Task: estimate the RPBE ΔSCF on r2SCAN+rVV10 geometries result for a surface Mo atom (bonded to 2 O and 10 Mo, and to C of the adsorbate; 1.0 Å below the adsorbate-free surface's top heavy atom) beside reacted Hf(MeCp)2Me(OMe) (split into C13H17HfO (on Mo and O) and CH3 (on Mo)) on O(2×1)/Mo(110) with threefold-hollow adsorption at θ_O = 0.5 (surface concentration Γ = 0.55 nm⁻²) (remark: its lab check passed, but had no case like this; other products may be lower).
Answer: core-level Mo 3d5/2 binding energy (from the Fermi level, calibrated to one measured line) 228.33 eV and core-level Mo 3d5/2 binding-energy shift (relative to the substrate's own line) 0.43 eV